Calculated properties

hybrid DFT (HSE06) gives CaRhSiN (space group P4/nmm, #129) a density of states within about 0.4 eV of the Fermi energy of 0.111 states/eV per atom.
DFT-PBEsol gives ZrTiS2 (space group Pmma, #51) (1:1 superlattice) a density of states within about 0.4 eV of the Fermi energy of 0.484 states/eV per atom.